{"compound": "Pb3S2Se", "space_group": "P21/m", "system": "(010) surface, 8.4 Å film", "method": "GGA-PBEsol", "electron affinity χ [eV]": 3.5}